First-principles data

At the r2SCAN ΔSCF on r2SCAN+rVV10 geometries level, a C atom (in CO2; bonded to 2 O, and to C of the surface) of reacted CO2 (turned into C2H3O2 (with CH3 from the slab, on Si)) on amorphous SiO<sub>2</sub> with 4.1 Si-CH<sub>3</sub> groups/nm² (at a coverage of 0.69/nm²) (remark: not checked against measurements; one small patch, and a learned potential made the glass; other products may be lower) shows a ΔE<sub>B</sub>(C 1s) relative to C bound to 2 O in CO<sub>2</sub>(g) of -3.61 eV, a C 1s XPS shift due to initial-state effects, relative to C with 2 bonded O neighbors in CO<sub>2</sub> vapor of -1.39 eV and a screening term in ΔE<sub>B</sub>(C 1s) relative to C bound to 2 O in CO<sub>2</sub>(g) of -2.22 eV.